First-principles data

interstitial C at the asymmetric 53° grain boundary (12 -10 -2 3)/(-4 -6 10 13) in hcp Ru, site ranked 50 of 123 from the most stable by a learned potential, 0.77 solute atoms per nm² by PBEsol + Landauer transport (remark: the same calculation in r2SCAN missed its lab check on pure metals' clean boundaries) => solute contribution to the specific grain boundary resistance 0.021 fΩ m², area-normalized resistance 0.809 fΩ m², mean backscattering probability for electrons from the (12 -10 -2 3) grain 52.5 %, mean backscattering probability for electrons from the (-4 -6 10 13) grain 59.6 %, specific Landauer conductance (per unit area) 0.6934 ×10¹⁵ S/m²
substitutional S on the Al site at the Σ7(321)[-111] symmetric tilt grain boundary in CsCl-type RuAl, 3.0 at/nm² of solute by LAK + Landauer transport (remark: the same calculation in r2SCAN missed its lab check on pure metals' clean boundaries; may not be converged) => solute contribution to the specific grain boundary resistance -0.090 fΩ m², area-normalized resistance 1.09 fΩ m², ⟨R⟩, average electron reflection probability 59.7 %, specific Landauer conductance (per unit area) 0.5499 ×10¹⁵ S/m²
Al substituting for Ni at the (110) twin boundary in MnP-type NiSi, 2.94 solute atoms per nm² by PBEsol + Landauer transport (remark: the same calculation in r2SCAN missed its lab check on pure metals' clean boundaries; the solute changed the boundary's structure; may not be converged) => solute contribution to the specific grain boundary resistance 0.080 fΩ m², area-normalized resistance 1.23 fΩ m², ⟨R⟩, average electron reflection probability 43.1 %, specific Landauer conductance (per unit area) 0.3508 ×10¹⁵ S/m²
C-decorated Σ11 (332)[1-10] STGB of FCC Cu, interstitial dopant, areal concentration 0.83×10¹⁸ m⁻² by PBEsol + Landauer transport (remark: the same calculation in r2SCAN missed its lab check on pure metals' clean boundaries; may not be converged) => solute contribution to the specific grain boundary resistance 0.063 fΩ m², area-normalized resistance 0.245 fΩ m², ⟨R⟩, average electron reflection probability 21.6 %, specific Landauer conductance (per unit area) 0.8798 ×10¹⁵ S/m²